Simulation summary

| formula | space group | system | theory | remark | result |
|---|---|---|---|---|---|
| TiGa2 | Cmmm, orthorhombic | - | optB86b-vdW | - | DOS within ~0.2 eV of E_F 0.411 states/eV per atom |
| CaPdMg6 | P4/mmm | - | r2SCAN | - | DOS within ~0.2 eV of E_F 0.545 states/eV per atom |
| Au8In | I4/mmm, tetragonal | lattice fixed to that of Pd8In | r2SCAN | doubtful | DOS within ~0.2 eV of E_F 0.278 states/eV per atom |
| RhCo3O | Pm-3m, cubic | - | PBEsol | - | DOS within ~0.2 eV of E_F 1.302 states/eV per atom; spin polarization near E_F -64.88 %; VRH shear modulus G 88.74 GPa; VRH-averaged elastic modulus E 235.4 GPa; elastic constant C11 359.0 GPa; elastic constant C12 159.1 GPa |
| TiNiGe | P-62m, hexagonal | (10-10)-plane biaxial strain: +1.6% | revTPSS | - | DOS within ~0.2 eV of E_F 0.680 states/eV per atom |
| Pd2Cu3In3 | P-62m, hexagonal | - | PBEsol | - | DOS within ~0.2 eV of E_F 0.212 states/eV per atom |
| NbRu2Pt | P4/mmm, tetragonal | - | LDA | - | DOS within ~0.2 eV of E_F 0.823 states/eV per atom; Fermi velocity averaged over the Fermi surface 4.496 10⁵ m/s |
| A15 V3Sn | Pm-3n | - | LAK | - | DOS within ~0.2 eV of E_F 1.263 states/eV per atom |
| Ca2IrAlO6 | C2/m, monoclinic | lattice fixed to that of Ca2IrGaO6 | PBEsol | - | DOS within ~0.2 eV of E_F 0.569 states/eV per atom; spin polarization near E_F -14.11 %; maximum spin magnetic moment on a single atom 0.580 Bohr magnetons |
| Co3IrNi2 | P2/m, monoclinic | - | r2SCAN+rVV10 | - | DOS within ~0.2 eV of E_F 0.992 states/eV per atom; spin polarization near E_F -56.28 %; maximum spin magnetic moment on a single atom 2.004 Bohr magnetons |
| PdNiIn4 | P4/mmm, tetragonal | lattice fixed to that of PdAuIn4 | LAK | - | DOS within ~0.2 eV of E_F 0.469 states/eV per atom |
| Ta2W3Al2 | R-3m, rhombohedral | - | optB88-vdW | - | DOS within ~0.2 eV of E_F 0.658 states/eV per atom |